DFT results

PET-OMat-S (machine-learned potential) predicts that MoWGe2Si2 in C2/m, no. 12 has an atomic volume of 14.5 Å3/atom. r²SCAN+D3(BJ) predicts that a sheet of ordered W0.5Mo0.5Se2 in C2/m, no. 12 (2-layer stack) has a VBM depth below vacuum of 5.25 eV. r²SCAN+D3(BJ) predicts that Ga2TeSe in P63mc has an a of 3.921 Å and a unit-cell edge length c of 16.53 Å. MACE-MPA-0 (machine-learned potential) gives NbY3O7 in Cmcm, no. 63 an atomic volume of 13.5 Å3/atom.